Calculated properties

Si adatom on Ti(0001) / GGA-PBEsol (remark: the program warned about an electronic state) / nearest Ti neighbor distance in the transition-state geometry of the most favorable hop 2.45 Å / adatom z coordinate at the saddle point of the easiest hop, with the clean surface's topmost atom at z = 0 1.77 Å / magnitude of the adatom's Hirshfeld spin moment at the transition state of the lowest-barrier hop 0.00 μB